Simulation summary

| Compound | Space group | System | Theory | Net spin moment of the cell [μB] | Largest spin moment on one atom [μB] |
|---|---|---|---|---|---|
| La₃YO₆ | P3m1, #156 | As_{O} (site 4 of 6), 1 in 18 | AM05 | 1.001 | 0.295 |